DFT results

Formula	Symmetry	System	Theory	Remark	Result
monoclinic hafnium dioxide	#14	Sc_Hf, charge +1, spin 1, about C1 symmetry, nucleus: O with 2 Hf at 2.04 to 2.07 Å and 1 Sc at 2.16 Å, 2.56 Å from the atom with the most spin	HSE06	a lower, rearranged state exists	¹⁷O Fermi contact term -7.15 MHz; uniaxial hyperfine constant b of the oxygen-17 nucleus (A∥ = a + 2b) -7.41 MHz; ¹⁷O quadrupole coupling constant -1.51 MHz; quadrupolar asymmetry parameter η_Q 0.81; ∫(ρ↑ − ρ↓) dV over the atom's Voronoi cell 0.087 electrons; s contribution to the site's PAW-sphere spin magnetisation 0.002 electrons
zirconium orthosilicate (ZrSiO4)	#141	Al_Si-V_O associate, charge +2, spin 1/2, about C1 symmetry, nucleus: O with 2 Zr at 2.18 to 2.24 Å and 1 O at 2.45 Å, with the most spin	r2SCAN on HSE06 geometries	in a test radical the isotropic part was over 25% off the all-electron value	¹⁷O Fermi contact term -96.2 MHz; uniaxial hyperfine constant b of the oxygen-17 nucleus (A∥ = a + 2b) -130 MHz
rutile titania	#136	Os_Ti, charge 0, spin 1, about D2h symmetry, nucleus: O with 1 Os at 1.95 Å and 2 Ti at 2.00 Å, 1.95 Å from the atom with the most spin, mean of 2 alike	DD-PBE0 on HSE06 geometries	-	¹⁷O Fermi contact term 0.42 MHz; uniaxial hyperfine constant b of the oxygen-17 nucleus (A∥ = a + 2b) 4.23 MHz; ¹⁷O quadrupole coupling constant -3.23 MHz; ∫(ρ↑ − ρ↓) dV over the atom's Voronoi cell 0.117 electrons
hexagonal La2O3	P-3m1	N on O's site next to a vacancy of La, charge -3, spin 1/2, on the O site with 6 La at a mean 2.73 Å, about C1 symmetry, nucleus: O with 4 La at 2.36 to 2.40 Å, 3.0 Å from the atom with the most spin	PBEsol on HSE06 geometries	-	¹⁷O Fermi contact term 0.09 MHz; uniaxial hyperfine constant b of the oxygen-17 nucleus (A∥ = a + 2b) -1.08 MHz; ¹⁷O quadrupole coupling constant 0.33 MHz; ∫(ρ↑ − ρ↓) dV over the atom's Voronoi cell 0.006 electrons
bixbyite yttrium(III) oxide	-	Ca_Y-F_O associate, charge +1, spin 1/2, on the Y site with 6 O at a mean 2.28 Å, about C1 symmetry, nucleus: O with 3 Y at 2.31 to 2.55 Å and 1 Ca at 2.48 Å, with the most spin	DD-PBE0 on HSE06 geometries	-	¹⁷O Fermi contact term -37.2 MHz; uniaxial hyperfine constant b of the oxygen-17 nucleus (A∥ = a + 2b) -119 MHz; ¹⁷O quadrupole coupling constant -15.3 MHz; ∫(ρ↑ − ρ↓) dV over the atom's Voronoi cell 0.816 electrons
α-aluminium oxide	#167	Mn_Al, charge -1, spin 5/2, about C3 symmetry, nucleus: O with 3 Al at 1.80 to 1.92 Å and 1 Mn at 1.99 Å, 1.99 Å from the atom with the most spin, mean of 3 alike	HSE06	-	¹⁷O Fermi contact term -6.53 MHz; uniaxial hyperfine constant b of the oxygen-17 nucleus (A∥ = a + 2b) -1.23 MHz; ¹⁷O quadrupole coupling constant 2.12 MHz; quadrupolar asymmetry parameter η_Q 0.86; ∫(ρ↑ − ρ↓) dV over the atom's Voronoi cell 0.072 electrons; s contribution to the site's PAW-sphere spin magnetisation 0.003 electrons
β-gallia	-	Si_Ga-Ti_Ga associate, charge +1, spin 1/2, on the Ga site with 4 O at a mean 1.84 Å and the Ga site with 6 O at a mean 2.00 Å, about Cs symmetry, nucleus: O with 1 Si at 1.65 Å and 1 Ti at 2.08 Å, 2.08 Å from the atom with the most spin	r2SCAN on HSE06 geometries	in a test radical the isotropic part was over 25% off the all-electron value	¹⁷O Fermi contact term 2.01 MHz; uniaxial hyperfine constant b of the oxygen-17 nucleus (A∥ = a + 2b) -0.25 MHz
quartz (silicon dioxide)	#154	Hg_Si, charge +1, spin 3/2, about C1 symmetry, nucleus: O with 1 Si at 1.67 Å, with the most spin, mean of 2 alike	HSE06	a lower, rearranged state exists; the ground state is unsure	¹⁷O Fermi contact term -14.4 MHz; uniaxial hyperfine constant b of the oxygen-17 nucleus (A∥ = a + 2b) -43.5 MHz; ¹⁷O quadrupole coupling constant -15.2 MHz; quadrupolar asymmetry parameter η_Q 0.49; ∫(ρ↑ − ρ↓) dV over the atom's Voronoi cell 0.899 electrons; s contribution to the site's PAW-sphere spin magnetisation 0.012 electrons
hafnium zirconate (HfZrO4)	#7	Y_Zr, polar orthorhombic phase, Hf and Zr in alternate (001) planes, charge +1, spin 1, about C1 symmetry, nucleus: O with 2 Hf at 2.08 to 2.13 Å, 1 Zr at 2.20 Å and 1 Y at 3.04 Å, 4.61 Å from the atom with the most spin	PBEsol on HSE06 geometries	a lower, rearranged state exists	¹⁷O Fermi contact term -2.81 MHz; uniaxial hyperfine constant b of the oxygen-17 nucleus (A∥ = a + 2b) -5.79 MHz; ¹⁷O quadrupole coupling constant 0.74 MHz; ∫(ρ↑ − ρ↓) dV over the atom's Voronoi cell 0.074 electrons
InGaZnO4	P2/m	Li on Zn's site next to Zn on Ga's site, Ga and Zn ordered in rows, charge -1, spin 1/2, about C1 symmetry, nucleus: O with 2 Ga at 1.85 to 1.90 Å and 1 Zn at 1.99 Å, 2.83 Å from the atom with the most spin	HSE06	-	¹⁷O Fermi contact term -4.50 MHz; uniaxial hyperfine constant b of the oxygen-17 nucleus (A∥ = a + 2b) -5.08 MHz; ¹⁷O quadrupole coupling constant 5.85 MHz; quadrupolar asymmetry parameter η_Q 0.59; ∫(ρ↑ − ρ↓) dV over the atom's Voronoi cell 0.025 electrons; s contribution to the site's PAW-sphere spin magnetisation 0.001 electrons
monoclinic zirconium oxide	-	Cl_O-Ge_Zr associate, charge 0, spin 1/2, on the O site with 3 Zr at a mean 2.09 Å, about C1 symmetry, nucleus: O with 1 Ge at 1.86 Å and 3 Zr at 2.15 to 2.29 Å, 1.86 Å from the atom with the most spin	PBEsol on HSE06 geometries	this charge is never the stable one	¹⁷O Fermi contact term -43.7 MHz; uniaxial hyperfine constant b of the oxygen-17 nucleus (A∥ = a + 2b) -8.22 MHz; ¹⁷O quadrupole coupling constant -3.42 MHz; ∫(ρ↑ − ρ↓) dV over the atom's Voronoi cell 0.057 electrons
zircon-type hafnium orthosilicate	-	F_O-Y_Hf associate, charge +1, spin 1/2, about Cs symmetry, nucleus: O with 1 Si at 1.61 Å, 1 Y at 2.20 Å and 1 Hf at 2.23 Å, 2.98 Å from the atom with the most spin, mean of 2 alike	DD-PBE0 on HSE06 geometries	-	¹⁷O Fermi contact term -3.42 MHz; uniaxial hyperfine constant b of the oxygen-17 nucleus (A∥ = a + 2b) -4.46 MHz; ∫(ρ↑ − ρ↓) dV over the atom's Voronoi cell 0.024 electrons
rutile stannic oxide	-	Cu_Sn, charge 0, spin 3/2, about C2v symmetry, nucleus: O with 1 Cu at 2.08 Å and 2 Sn at 2.22 Å, 2.08 Å from the atom with the most spin	PBEsol on HSE06 geometries	the ground state is unsure	¹⁷O Fermi contact term -23.0 MHz; uniaxial hyperfine constant b of the oxygen-17 nucleus (A∥ = a + 2b) -16.6 MHz; ¹⁷O quadrupole coupling constant -0.99 MHz; ∫(ρ↑ − ρ↓) dV over the atom's Voronoi cell 0.565 electrons
tetragonal strontium titanium oxide	#140	Na_Sr-Na_Sr associate, charge -1, spin 1/2, about C1 symmetry, nucleus: O with 2 Ti at 1.90 to 1.98 Å and 2 Sr at 2.69 to 2.73 Å, 2.72 Å from the atom with the most spin, mean of 2 alike	PBEsol on HSE06 geometries	this charge is never the stable one; some of the distortion may be the host's own	¹⁷O Fermi contact term -4.12 MHz; uniaxial hyperfine constant b of the oxygen-17 nucleus (A∥ = a + 2b) -10.3 MHz; ∫(ρ↑ − ρ↓) dV over the atom's Voronoi cell 0.066 electrons
alpha-quartz germanium oxide	-	F_O-Hf_Ge associate, charge 0, spin 1/2, about C1 symmetry, nucleus: O with 2 Ge at 1.74 to 1.75 Å, 3.37 Å from the atom with the most spin	PBEsol on HSE06 geometries	this charge is never the stable one	¹⁷O Fermi contact term -13.4 MHz; uniaxial hyperfine constant b of the oxygen-17 nucleus (A∥ = a + 2b) -0.90 MHz; ¹⁷O quadrupole coupling constant -6.98 MHz; ∫(ρ↑ − ρ↓) dV over the atom's Voronoi cell 0.017 electrons